First-principles data

Calculations on F at the Σ9 (221)[1-10] symmetric tilt grain boundary in fcc Cu (1.3 solute atoms per nm²) with r2SCAN (remark: this method missed its lab check) yield an E_seg at the most stable site (reference: most stable site in bulk Cu, negative = bound) of -0.73 eV.